Calculated properties

crystal; symmetry; case; method; result
LiZn; R-3m; at 3 GPa; PBEsol; volume change -5.814 %
Y3Sc2GaN6; Cm, No. 8; -; PBEsol; "volumetric mass density 5.634 g/cm³; average distance from each atom to its closest neighbor 2.233 Å; lattice parameter a 16.80 Å; length of lattice vector b 3.262 Å; lattice constant c 5.782 Å; angle between the a and c axes of the conventional cell 108.3 deg"